Calculated properties

Formula & Symmetry & Method & Formation energy [eV/atom] \\
\hline
HfCoGa2 & I4mm, tetragonal & r2SCAN & -0.48 \\
Y3FeAl3Si2 & P-62m, hexagonal & r2SCAN & -0.65 \\
barium magnesium fluoride (BaMgF4) & C2/c, monoclinic & r2SCAN & -3.95 \\
Mn2Rh & I4/mmm, tetragonal & r2SCAN & -0.40 \\
Mn2Co3Al & Cmmm, orthorhombic & r2SCAN & -0.27 \\
sodium hexafluorostannate (Na2SnF6) & P42/mnm, tetragonal & r2SCAN & -2.94 \\
NiIrO4 & P2/c & r2SCAN & -0.91 \\
Sr3Ni2O6 & I4/mmm, tetragonal & r2SCAN & -2.17 \\